Computed values

(101)-oriented α-cristobalite SiO2 with 4.9 single surface silanol groups per square nanometer, etch step (*O)3SiF + PF3(g) → (*O)2SiF2 + *OPF2 (PF3 breaking the Si-O back bond), lateral cell size: 1.63 nm²
functional: r2SCAN+rVV10
pre-reaction highest occupied energy level of the slab with respect to vacuum: -8.21 eV
vacuum-referenced lowest unoccupied eigenvalue of the slab prior to the step: -1.53 eV
change in surface-normal dipole per cell at the TS vs. the pre-reaction surface (outward positive): -0.02 e Å